{"compound": "InNb2F11", "space_group": "Ibam", "method": "r2SCAN", "average In Bader charge [e]": 1.04, "average Nb Bader charge [e]": 3.14, "average F Bader charge [e]": -0.67}
{"compound": "La8IrPt2C", "space_group": "P2/m", "method": "r2SCAN", "average La Bader charge [e]": 1.08, "average Ir Bader charge [e]": -2.35, "average Pt Bader charge [e]": -2.12, "average C Bader charge [e]": -2.08}
{"compound": "Fe₄MnTa", "space_group": "F4̄3m", "method": "r2SCAN", "average Ta Bader charge [e]": 0.97, "average Mn Bader charge [e]": 0.40, "average Fe Bader charge [e]": -0.34}
{"compound": "Br₃FGe₂", "space_group": "C2/m", "method": "r²SCAN+rVV10", "average Ge Bader charge [e]": 1.14, "average Br Bader charge [e]": -0.51, "average F Bader charge [e]": -0.77}
{"compound": "BaSi₂Sr", "space_group": "Amm2", "method": "r2SCAN", "average Ba Bader charge [e]": 1.09, "average Sr Bader charge [e]": 1.30, "average Si Bader charge [e]": -1.20}
{"compound": "Al₄MnPt₃Y₂", "space_group": "P4̄m2", "method": "r2SCAN", "average Y Bader charge [e]": 1.78, "average Mn Bader charge [e]": -0.09, "average Pt Bader charge [e]": -3.29, "average Al Bader charge [e]": 1.60}
{"compound": "ClCs₆Ho₂₁S₃₄", "space_group": "C2/m", "method": "r²SCAN+rVV10", "average Cs Bader charge [e]": 0.84, "average Ho Bader charge [e]": 1.95, "average S Bader charge [e]": -1.33, "average Cl Bader charge [e]": -0.85}
{"compound": "CdF₆NiRh", "space_group": "P3̄1c", "method": "r²SCAN+U", "average Cd Bader charge [e]": 1.55, "average Ni Bader charge [e]": 1.50, "average Rh Bader charge [e]": 1.28, "average F Bader charge [e]": -0.72}
{"compound": "Pd2CuAu4", "space_group": "C2/m", "method": "r2SCAN", "average Pd Bader charge [e]": 0.03, "average Cu Bader charge [e]": 0.41, "average Au Bader charge [e]": -0.12}
{"compound": "Au₄TiZn₅", "space_group": "P4/mmm", "method": "r2SCAN", "average Ti Bader charge [e]": 1.08, "average Au Bader charge [e]": -0.62, "average Zn Bader charge [e]": 0.28}
{"compound": "Co₂GaGe₂", "space_group": "P3̄m1", "method": "r2SCAN", "average Co Bader charge [e]": -0.30, "average Ga Bader charge [e]": 0.40, "average Ge Bader charge [e]": 0.10}
{"compound": "AlCuS₄Sn", "space_group": "Imma", "method": "r2SCAN", "average Cu Bader charge [e]": 0.59, "average Al Bader charge [e]": 2.35, "average Sn Bader charge [e]": 1.69, "average S Bader charge [e]": -1.16}